Q: What does r2SCAN-L give for a Co-for-Ni substitution (Co_Ni) (next to 3 Ge and 3 Si) in monoclinic Ni₄Pt₄Ge₅Si₃ (Cm) (1 in every 8 substituted)?
A: The density of states N(E) averaged over approximately EF ± 0.4 eV is 0.326 states/eV per atom.

Task: estimate the BLYP+U result for a N-for-O substitution (N_O) in tetragonal FeK₃O₂ (P4₁2₁2) (1 in every 8 substituted) (remark: doubtful: the moment doesn't fit the electron count, so bands are partly filled on this k-mesh).
Answer: net magnetic moment of the simulation cell (spin only) 11.97 μ_B and maximum site-projected spin moment 3.015 μ_B